r2SCAN run on Fe₁₁MoTb (Imm2) finished: density ρ = 8.30 g/cc, decomposition energy ΔE_d (compound minus competing phases) = 53 meV atom⁻¹, density of states at the Fermi level = 0.66 per eV per atom
r2SCAN+U+rVV10 run on Fe₄SI₆ (C2) finished: density ρ = 4.27 g/cc, decomposition energy ΔE_d (compound minus competing phases) = 70 meV atom⁻¹
r2SCAN run on Al₂Ca₃F₁₂ (Ia-3d) finished: density ρ = 3.12 g/cc, decomposition energy ΔE_d (compound minus competing phases) = 57 meV atom⁻¹, crystal binding energy relative to isolated atoms = 5.42 eV per atom
r2SCAN run on α-CrSr₂O₄ finished: density ρ = 5.38 g/cc, decomposition energy ΔE_d (compound minus competing phases) = -8 meV atom⁻¹, crystal binding energy relative to isolated atoms = 5.44 eV per atom, density of states at the Fermi level = 0.22 per eV per atom
r2SCAN+U run on Mo₂VScNiLi₃O₈ (C222) finished: density ρ = 5.24 g/cc
r2SCAN+U run on NiAu2ZrO4 (Pm) finished: density ρ = 9.72 g/cc, decomposition energy ΔE_d (compound minus competing phases) = 78 meV atom⁻¹, density of states at the Fermi level = 0.28 per eV per atom
r2SCAN run on PtLaP (P6₃/mmc) finished: density ρ = 9.52 g/cc, decomposition energy ΔE_d (compound minus competing phases) = -90 meV atom⁻¹, crystal binding energy relative to isolated atoms = 5.88 eV per atom, density of states at the Fermi level = 0.28 per eV per atom
r2SCAN run on CrY (P4/nmm) finished: density ρ = 4.81 g/cc, decomposition energy ΔE_d (compound minus competing phases) = 229 meV atom⁻¹, crystal binding energy relative to isolated atoms = 3.57 eV per atom, density of states at the Fermi level = 0.61 per eV per atom
r2SCAN+rVV10 run on MgLi₂As₂ (R-3m) finished: density ρ = 3.62 g/cc, crystal binding energy relative to isolated atoms = 2.89 eV per atom, density of states at the Fermi level = 0.014 per eV per atom
r2SCAN run on IrY₂O₅ (P2₁2₁2₁) finished: density ρ = 7.47 g/cc, decomposition energy ΔE_d (compound minus competing phases) = 121 meV atom⁻¹, crystal binding energy relative to isolated atoms = 6.37 eV per atom
r2SCAN run on CrScC₂ (P6₃/mmc) finished: density ρ = 4.83 g/cc, decomposition energy ΔE_d (compound minus competing phases) = 3 meV atom⁻¹, crystal binding energy relative to isolated atoms = 6.07 eV per atom, density of states at the Fermi level = 0.37 per eV per atom
r2SCAN run on In₁₆O₂₅ (P1), non-spin-polarized finished: density ρ = 6.98 g/cc, crystal binding energy relative to isolated atoms = 4.43 eV per atom
r2SCAN+U run on HoCdMnScO6 (P4/nmm) finished: density ρ = 6.92 g/cc
r2SCAN run on Ir₅Ni₃Ba₂ (Pmc2₁) finished: density ρ = 11.33 g/cc, decomposition energy ΔE_d (compound minus competing phases) = 82 meV atom⁻¹, crystal binding energy relative to isolated atoms = 5.51 eV per atom, density of states at the Fermi level = 0.62 per eV per atom
r2SCAN run on AlVN2 (P63/mmc) finished: density ρ = 5.30 g/cc, decomposition energy ΔE_d (compound minus competing phases) = 127 meV atom⁻¹, crystal binding energy relative to isolated atoms = 5.83 eV per atom
r2SCAN run on Al₂BaGe (Cmcm) finished: density ρ = 4.30 g/cc, decomposition energy ΔE_d (compound minus competing phases) = 116 meV atom⁻¹, crystal binding energy relative to isolated atoms = 3.62 eV per atom, density of states at the Fermi level = 0.37 per eV per atom
r2SCAN+rVV10 run on TiGaAsO₆ (Pc) finished: density ρ = 5.48 g/cc, decomposition energy ΔE_d (compound minus competing phases) = 6 meV atom⁻¹, crystal binding energy relative to isolated atoms = 5.38 eV per atom
r2SCAN run on Ag₄BaO₃ (P-6c2) finished: density ρ = 7.53 g/cc, decomposition energy ΔE_d (compound minus competing phases) = 79 meV atom⁻¹, crystal binding energy relative to isolated atoms = 3.55 eV per atom
r2SCAN run on LaCrMoN4 (Imm2) finished: density ρ = 6.62 g/cc, crystal binding energy relative to isolated atoms = 5.52 eV per atom, density of states at the Fermi level = 0.157 per eV per atom
r2SCAN run on CrScBa₂N₄ (C2/m) finished: density ρ = 5.00 g/cc, decomposition energy ΔE_d (compound minus competing phases) = 160 meV atom⁻¹, crystal binding energy relative to isolated atoms = 5.01 eV per atom
r2SCAN run on Ti2FeNi (Fm-3m), no spin finished: density ρ = 6.71 g/cc, crystal binding energy relative to isolated atoms = 4.91 eV per atom, density of states at the Fermi level = 1.05 per eV per atom
r2SCAN run on Zn₃CuO₃ (P4/nmm) finished: density ρ = 6.29 g/cc, decomposition energy ΔE_d (compound minus competing phases) = 288 meV atom⁻¹, crystal binding energy relative to isolated atoms = 3.52 eV per atom, density of states at the Fermi level = 0.05 per eV per atom
r2SCAN run on ZnAg₂I₄ (I-4) finished: density ρ = 5.21 g/cc, crystal binding energy relative to isolated atoms = 2.23 eV per atom
r2SCAN+rVV10 run on BiGeTe3 (P-31c) finished: density ρ = 6.51 g/cc, decomposition energy ΔE_d (compound minus competing phases) = -30 meV atom⁻¹, crystal binding energy relative to isolated atoms = 3.02 eV per atom